Si, substitutional Ge dopant next to Fe at an interstitial site (Ge_Si–Feᵢ), charge +1, spin 3/2, about Cs symmetry, nucleus: Ge with 4 Si at 2.39 to 2.43 Å and 1 Fe at 2.83 Å, part of the defect, 2.83 Å from the atom with the most spin | PBEsol on HSE06 geometries | atomic spin population (Voronoi partitioning) -0.003 electrons
SiO₂(101) (α-cristobalite, 4.9 single silanols/nm²), reaction O-Zr(C5H5)(NMe2)2* + H → O-Zr(C5H5)(NMe2)(NMeCH2)* + H2 (hydrogen abstraction by a radical; following O-H* + ZrCp(NMe2)3 → O-Zr(C5H5)(NMe2)2* + HNMe2; the grafted Zr is bonded to one O of the surface), 1.63 nm² cell | HSE06-D3(BJ)//r²SCAN+rVV10 (remark: not checked against measurements) | forward barrier from the adsorbed state 0.02 eV | energy of the transition state with respect to the infinitely separated reactants 0.08 eV | E(TS) − E(adsorbed products) 0.70 eV | overall barrier for reaction and desorption, taken as the largest uphill energy difference from any earlier to any later state 0.08 eV
H interstitial in amorphous Ga-Zn-O (Ga:Zn = 5:1), 174-atom sample no. 6 | HISS (remark: a learned potential made the glass; not checked against measurements) | E_c − E(+1/-1) between the ground-state sites of the two charge states (q = -1: hydride only) -0.24 eV | thermodynamic (+1/-1) level measured downwards from the conduction band minimum, with the site optimized separately for each charge state -0.01 eV
Ti2N [P42/mnm], C migration by the interstitial mechanism, at rest C takes a site of N and pushes that atom out, at the highest saddle for diffusion in three dimensions, C next to 3 Ti, host N displaced off the lattice sites | r2SCAN | Bader charge on C -1.84 e | Bader atomic volume of carbon 15.1 Å3